Crystal & Symmetry & Method & Result \\
\hline
C9H13N3O4 & P-1 & r2SCAN+rVV10 & distance to the next valence band 0.06 eV \\
Ca2MgSn3Te6 & C2/m & r2SCAN+rVV10 & mean electron mass 0.48 m_e \\